Calculated properties

ordered PbZnSe1.5Te0.5 [R3m], on the lattice of Cd2Zn2Se3Te
functional: r2SCAN meta-GGA
lowest optical phonon at the zone centre (negative if imaginary): -47.03 cm⁻¹

B2 PdAl [Pm-3m], -1.2% biaxial strain in the (001) plane
functional: HISS
remark: doubtful: the k-mesh, or the interpolation on it, may be too coarse
lowest optical phonon at the zone centre (negative if imaginary): 234.8 cm⁻¹